Simulation summary

the RPA on the rivals' mixture (on r²SCAN's orbitals) gives Mg5CdS6 (P31m) an energy relative to the competing phase assemblage in the random-phase approximation of 31 meV/atom.